Calculations on H2O adsorbed on a full inhibitor layer of pyrrole (bound by pyrrole + OH* → C4H4N* + H2O; 3.3 per nm²) on amorphous HfO2 with 6.7 OH per nm² (1.19 nm² cell) with optB88-vdW//r2SCAN+rVV10 (remark: r2SCAN+rVV10 missed its lab check on layers' densities and losses; one patch of a glass that a learned potential made) yield a molecular adsorption energy, E(surface + molecule) − E(surface) − E(molecule) of -1.01 eV.

With LAK on r2SCAN geometries, we obtain for a Zn atom (bonded to 4 O; 2.31 Å from the defect) at interstitial H (charge +1; as a hydroxyl; nearest metals Zn at 2.3 Å, Zn at 2.5 Å, In at 2.5 Å, In at 2.6 Å and In at 2.8 Å) in non-crystalline InGaZnO4 (remark: such values missed their lab check; a learned potential made the glass) a QCC C_Q for Zn-67 of 28.5 MHz.

Calculations on the aqueous cleavage of the Si-Si bond of Si(OH)3-SiH3 (a cluster model of silicon) by HF2⁻ (3 further explicit waters, etchant at 1 mol/L, associative path) with r2SCAN-D4/SMD//B3LYP-D4 (remark: this method missed its lab check) yield a Gibbs free energy of activation ΔG‡ at 25 °C for the greatest climb from the reactants or any previously reached minimum of 48.0 kJ/mol and a log10 of the per-bond transition state theory rate in s⁻¹ at 25 °C in 1 M etchant of 4.4.

Calculations on interstitial C in beta-silicon nitride (charge -1, spin 1/2, about Cs symmetry, nucleus: N with 3 Si at 1.73 to 1.74 Å, 3.47 Å from the atom with the most spin, mean of 2 alike) with hybrid DFT (HSE06) yield a smallest-magnitude principal value of the ¹⁴N hyperfine tensor of 2.19 MHz, an intermediate-magnitude principal value of the ¹⁴N hyperfine tensor of 2.36 MHz, a largest-magnitude principal value of the ¹⁴N hyperfine tensor of 3.20 MHz and a part of the ¹⁴N hyperfine constant a_iso due to core-electron spin polarization of -0.22 MHz.

With hybrid DFT (HSE06), we obtain for a N3≡Si• dangling bond near the Si3N4/GaN polar-face interfaces (a-Si3N4/GaN(000-1) N-face, interface 2, 5.1 Å into the a-Si3N4) (remark: one site in one model; the glass itself may hold the carrier; this method missed its lab check) a 0/-1 trap level above the GaN valence band edge of 2.92 eV, an Ec − E(0/-1), GaN of 0.29 eV, a Fermi level above the amorphous Si3N4 VBM at which charge states 0 and -1 have equal formation energy of 2.49 eV and an Ec − E(0/-1), amorphous Si3N4 of 1.96 eV.

Calculations on the reaction Mo(PhEt)2* + O* → Mo(PhEt)* + cyclo[C(CH2CH3)(O)CHCHCHCHCH]* on Mo(321) (PhEt: ethylbenzene) with rev-vdW-DF2 (remark: this method puts whole depositions too far uphill) yield a reaction energy relative to isolated adsorbed species, without coadsorbate interactions of 1.06 eV.

With ωB97M-V/C-PCM//B3LYP-D4, we obtain for the aqueous cleavage of the Si-N bond of Si(NH2)3-NHSi(CH3)3 (a cluster model of SiCN) by HF with H3O⁺ (3 further explicit waters, etchant at 1 mol/L, its parts already together, associative path) (remark: this method missed its lab check) a Gibbs free energy of the third intermediate (adduct) relative to the separated reactants at 25 °C of -162.7 kJ/mol, a ΔG(isolated reactants → H-transfer TS4) at 25 °C of -132.4 kJ/mol, a free energy of the adduct INT4 relative to the isolated reactants at 25 °C of -132.7 kJ/mol, a ΔG(TS5) vs. separated reactants (H transfer, 25 °C) of -109.3 kJ/mol, a Gibbs energy change from the separated reactants to the fifth intermediate (adduct) at 25 °C of -147.7 kJ/mol and a free-energy change at 25 °C on going from the separated reactants to the sixth transition state (cleavage of the Si-N bond) of -119.2 kJ/mol.

Calculations on an F atom (in F3S; bonded to S; one of 3 alike) of reacted SF4 (split into F3S (on Ir) and F (on Ir)) on adsorbate-free Ir (111) facet (coverage 0.98 × 10¹⁴ cm⁻²) with r2SCAN on r2SCAN+rVV10 geometries (remark: other products may be lower) yield a ground-state QTAIM charge of F of -0.65 e, a Bader charge on F in the core-hole state, including the charge of the hole of 0.01 e and a Bader electrons gained by the adsorbate upon core-hole creation (overestimates the charge transfer) of 0.72.

With HISS, we obtain for the Pt–H complex (Pt_Si–H_i) in diamond cubic silicon in Fd-3m, No. 227 (N↑ − N↓ equivalent to 0 μB at q = +1 and 1 μB at q = 0) a generalized coordinate change ΔQ, charge states +1/0 of 3.70 amu^½ Å and a largest shift in atomic position between the relaxed +1 and 0 charge states of 0.60 Å.

Calculations on Si2(a) → 2 Si(a), IrAl(110), Al/Ir termination with rev-vdW-DF2 (remark: not checked against measurements) yield a reaction energy relative to isolated adsorbed species, without coadsorbate interactions of -0.77 eV.

With r2SCAN-D4//ωB97X-D3(BJ), we obtain for gaseous Ru(NH2)⁺ (quintet, cation of: amidoruthenium) (remark: the singlet is spin-contaminated, so the true gap may differ much) a singlet energy relative to the quintet (without ZPE) of 0.54 eV.

Calculations on the gas-phase ion-pair formation e⁻ + CH2(SiCl3)2 → SiCl3CH2⁺ (rearranged) + SiCl3⁻ + e⁻ (parent molecule: bis(trichlorosilyl)methane) with CCSD(T)//ωB97X-D3(BJ) (remark: not checked against measurements) yield a thermodynamic threshold (T = 0 K) of 9.72 eV.

With PBEsol + Landauer transport, we obtain for the asymmetric 45.0° grain boundary (4 -4 1)/(-1 -14 10) (Σ99) in fluorite CoSi2 (remark: the same calculation in r2SCAN missed its lab check on pure metals' clean boundaries) an area-normalized resistance of 2.13 fΩ m², a 1 − T̄ for electrons incident from the (4 -4 1) grain (T̄ = mean transmission probability) of 63.5 %, a 1 − T̄ for electrons incident from the (-1 -14 10) grain (T̄ = mean transmission probability) of 63.2 % and a Landauer conductance divided by cross-sectional area of 0.2967 ×10¹⁵ S/m².

With DFT (r2SCAN), we obtain for Al on Ga's site at the threading screw (c-type) dislocation in GaN (gallium(III) nitride) in P63mc, No. 186 (b = [0001], line direction [0001], lowest-energy core found, one defect every 10.4 Å along the line) a d_min(Al–X) in bulk, X = any neighboring atom, charge state 0 of 1.89 Å, a q_Löwdin(Al), bulk, defect charge 0 of 1.11 e and a bulk defect relaxation volume (q = 0) of -2.0 Å³.

With r2SCAN + Boltzmann transport with electron-phonon scattering, we obtain for D022 titanium trialuminide (remark: this method missed its lab check) a ρph along the a axis at 295 K of 9.16 μΩ·cm, an electrical resistivity due to phonon scattering at 295 K, current along c of 9.95 μΩ·cm, a phonon-limited electrical resistivity at 295 K from the direction-averaged conductivity of 9.41 μΩ·cm and an electron mean free path λ at 295 K, from the ρλ product and the phonon-limited resistivity of 15.2 nm.

Calculations on gaseous Al(NEtMe)2⁻ (singlet, anion of: bis(ethylmethylamido)aluminium) with ωB97X-D3(BJ) yield an Al(center)–N(ligand) distance of 1.889 Å and a θ(N–Al–N) of 101 degrees.

Calculations on the gas-phase release of a singly charged fluorine cation from MgFCl⁺ to form MgCl with ωB97M-V//ωB97X-D3(BJ) (remark: not checked against measurements) yield a D(0 K) of 11.92 eV.

Calculations on the reaction O-H* + HfCpCl3 → O-Hf(C5H5)Cl2* + HCl (HfCpCl3 = trichloro(cyclopentadienyl)hafnium) at a full inhibitor layer of bis(dimethylamino)dimethylsilane (bound by SiMe2(NMe2)2 + H* → SiC4H12N* + C2H7N; 2.1 per nm²) on a-SiO2 slab with 4.1 surface OH per nm² (1.45 nm² supercell) with rev-vdW-DF2//r2SCAN+rVV10 (remark: not checked against measurements; one patch of a glass that a learned potential made; the slab has a lower form) yield a transition-state energy relative to the separated reactants of 0.47 eV, an activation energy Ea referenced to the adsorbed state of 1.19 eV, a shift of the transition-state energy by the inhibitor, inhibited less uninhibited surface, each at its best site of 0.80 eV, an energy change of reaction from isolated reactants to adsorbed products of 0.46 eV and a reaction energy between isolated reactants and isolated products of 0.54 eV.

Calculations on the reaction C2H4* → 2 CH2* on Si-terminated MnP-type RhSi(011) (axes b < a < c) with harmonic transition-state theory on rev-vdW-DF2 (remark: this method missed its lab check on barriers) yield a log10(kf/s⁻¹) at 200 °C of -4.1, a log10(kf/s⁻¹) at 300 °C of -1.1, a log10(kf/s⁻¹) at 400 °C of 1.1, a lg(k_rev/s⁻¹) at 300 °C, site-normalised, unit coverages of 2.8 and a log10 of the reactive sticking probability at 300 °C of -9.5.

Calculations on the gas-phase reaction NbF4(OMe) → NbF4 + OMe with a collision-limit estimate on ωB97M(2)//PBE0-D3(BJ) (remark: not checked against measurements) yield a log10 of the upper limit to the high-pressure-limit rate constant (s⁻¹) at 200 °C of -23.0, a log10 of the upper limit to the high-pressure-limit rate constant (s⁻¹) at 300 °C of -15.6 and a log10 of the upper limit to the high-pressure-limit rate constant (s⁻¹) at 400 °C of -10.4.

Calculations on substitutional I at the Ni site 4.2 Å below the Al/Ni-terminated NiAl(110) surface with BEEF-vdW on rescaled rev-vdW-DF2 geometries (remark: the same calculation in rev-vdW-DF2 missed its lab check on pure metals) yield a substitutional defect formation energy E_f (I source: gaseous HI − ½ H2, Ni sink: ferromagnetic solid Ni) of 6.22 eV.

With RPBE//rev-vdW-DF2, we obtain for HCN* dissociation to CN* + H* on the Ti5Si3(0001) surface exposing both Si and Ti (remark: not checked against measurements; its magnetic state may differ from rev-vdW-DF2's; the program warned about an electronic state) a reaction energy relative to isolated adsorbed species, without coadsorbate interactions of -0.03 eV.

Calculations on cyclo[CH(SiCl2)CHCHCHCH]* -> (Cp)* + SiCl2* on Si-terminated NiSi2(111) with optB88-vdW//rev-vdW-DF2 (remark: the same calculation in rev-vdW-DF2 missed its lab check; a much lower path may exist) yield a forward activation barrier from the adsorbed reactant of 1.52 eV.

With ωB97M(2)//PBE0-D3(BJ), we obtain for the gas-phase reaction SiCl3OCH(CH2N(CH3)2)(CH3) → SiCl3OCH(CH2NCH3)(CH3) + CH3 (remark: not checked against measurements) a reaction enthalpy at 298 K of 328.0 kJ/mol.